First-principles data

ωB97M-V//ωB97X-D3(BJ) run on gaseous WCl3Br2, name: dibromotrichlorotungsten finished: change in the cation's energy on relaxing from the neutral's geometry = -0.14 eV, change in the anion's energy on relaxing from the neutral's geometry = -0.41 eV
ωB97M-V//ωB97X-D3(BJ) run on gaseous Ni(PH3), name: (phosphine)nickel finished: change in the cation's energy on relaxing from the neutral's geometry = -0.19 eV, change in the anion's energy on relaxing from the neutral's geometry = -0.27 eV
ωB97M-V//ωB97X-D3(BJ) run on gaseous SiCpMe2, name: (cyclopentadienyl)dimethylsilicon finished: change in the cation's energy on relaxing from the neutral's geometry = -1.67 eV, change in the anion's energy on relaxing from the neutral's geometry = -0.66 eV
ωB97M-V//ωB97X-D3(BJ) run on gaseous AlH2Et, name: ethyldihydridoaluminium finished: change in the cation's energy on relaxing from the neutral's geometry = -0.92 eV
ωB97M-V//ωB97X-D3(BJ) run on gaseous CoCp(CO), name: carbonyl(cyclopentadienyl)cobalt (remark: a ground state's spin is unsure) finished: change in the cation's energy on relaxing from the neutral's geometry = -0.28 eV
ωB97M-V//ωB97X-D3(BJ) run on gaseous MoCl3(NCMe)2, name: bis(acetonitrile)trichloromolybdenum finished: change in the cation's energy on relaxing from the neutral's geometry = -0.58 eV, change in the anion's energy on relaxing from the neutral's geometry (the anion is in loosely held pieces) = -1.05 eV
ωB97M-V//ωB97X-D3(BJ) run on gaseous MoCl4(NH2), name: amidotetrachloromolybdenum finished: change in the cation's energy on relaxing from the neutral's geometry = -0.20 eV, change in the anion's energy on relaxing from the neutral's geometry = -0.32 eV
ωB97M-V//ωB97X-D3(BJ) run on gaseous MoMeCl4, name: tetrachloro(methyl)molybdenum finished: change in the cation's energy on relaxing from the neutral's geometry (the cation is rearranged) = -1.17 eV, change in the anion's energy on relaxing from the neutral's geometry = -0.46 eV